Calculated properties

1T-ZrSe2 by a thermal average over PBEsol's bands (fitted to HSE06's) => electrons' conductivity mass on HSE06's bands 0.506 mₑ